Calculated properties

Formula, System, Theory, Remark, Core-level N 1s binding-energy shift (relative to N bonded to 2 C and Si in gaseous SiH(NMe2)3) [eV], Initial-state part of the N 1s shift (relative to N bonded to 2 C and Si in gaseous SiH(NMe2)3) [eV], Final-state (screening) part of the N 1s shift (relative to N bonded to 2 C and Si in gaseous SiH(NMe2)3) [eV]
unpassivated germanium (100) in the p(2×2) tilted-dimer structure, "N atom (bonded to 2 C and Si, and to Ge of the surface; one of 2 alike) of intact adsorbed SiH(NMe2)3, at a coverage of 0.78/nm²", r2SCAN ΔSCF on r2SCAN+rVV10 geometries, not checked against measurements, 1.35, 3.64, -2.29